Simulation summary

* Cs3KTe4 (space group Immm): r²SCAN+rVV10 energy separation between the two highest valence bands 0.02 eV
* La2Th2O7 (space group P-4m2): r²SCAN energy separation between the two highest valence bands 0.00 eV
* LiNbAs2O7 (space group P1): r²SCAN energy separation between the two highest valence bands 0.62 eV
* ZnGaAlTe3Se (space group P1): r²SCAN+rVV10 energy separation between the two highest valence bands 0.02 eV
* monoclinic Rb2Cd2PdCl8 (space group No. 12): r²SCAN+rVV10 energy separation between the two highest valence bands 0.09 eV
* monoclinic Ca2CeThAs4 (space group No. 10): r²SCAN+rVV10 energy separation between the two highest valence bands 0.00 eV
* monoclinic Cs3RbK2Cl6 (space group No. 12): r²SCAN+rVV10 energy separation between the two highest valence bands 0.00 eV
* Tl2Pt(CN)4 (space group P21/c): r²SCAN energy separation between the two highest valence bands 0.00 eV
* cubic Cs2KDyCl6 (space group No. 225): r²SCAN+rVV10 energy separation between the two highest valence bands 0.00 eV
* rhombohedral NbHTeS (space group No. 160): r²SCAN+rVV10 energy separation between the two highest valence bands 0.35 eV
* Na4Er3InO8 (space group R-3m): r²SCAN energy separation between the two highest valence bands 0.00 eV
* tetragonal zirconium diselenide (space group No. 87): r²SCAN+rVV10 energy separation between the two highest valence bands 0.00 eV
* C14H14ClNO4 (space group P-1): r²SCAN+rVV10 energy separation between the two highest valence bands 0.09 eV
* triclinic C16H14Cu2I2S2 (space group No. 2): r²SCAN+rVV10 energy separation between the two highest valence bands 0.00 eV
* tetragonal FrK3H4 (space group No. 139): r²SCAN+rVV10 energy separation between the two highest valence bands 0.08 eV
* orthorhombic K2SnAs2 (space group No. 72): r²SCAN+rVV10 energy separation between the two highest valence bands 0.26 eV